Simulation summary

DFT-PBE run on MnTiAsBi (#156) finished: total magnetic moment per atom = 0.87 μB per atom
DFT-PBEsol run on CdNi₂O₄ (#227), ferromagnetic finished: total magnetic moment per atom = 0.28 μB per atom
DFT-PBE run on CoZnTe₂ (#156), biaxially strained by +1.5% in the (11-20) plane finished: total magnetic moment per atom = 0.52 μB per atom
DFT-PBEsol run on W₂MoCo (#225), uniaxial ε_[111] = +1.6%, ε_⊥ = 0 finished: total magnetic moment per atom = 0.37 μB per atom
DFT (LDA) run on Cr₂PBr₂I (#25) finished: total magnetic moment per atom = 1.00 μB per atom
DFT-PBE run on V₂Se₃Te, nanosheet finished: total magnetic moment per atom = 0.33 μB per atom
DFT-PBE run on Fe₈Co₅Ni₃ (#10), biaxially strained by -0.8% in the (001) plane finished: total magnetic moment per atom = 2.03 μB per atom
PBE+U run on Eu3Fe6Ga2 (Im-3m) finished: total magnetic moment per atom = 0.79 μB per atom